According to r2SCAN0, yttrium gallium garnet (Ia3̄d, No. 230) has a calculated direct band gap of 6.67 eV. As measured, it has a band gap of 6.6 eV (garnet, 298 K).

At the PBE+D3 level, wurtzite cadmium sulphide (P6₃mc, No. 186) (remark: of the electrons alone, at long wavelengths) shows a refractive index (RI) of 2.45 and a linear birefringence of 0.0174. As measured, CdS (P63mc) has a refractive index of 2.5 (greenockite) and a size of the birefringence of 0.018 (single crystal, at 650 nm).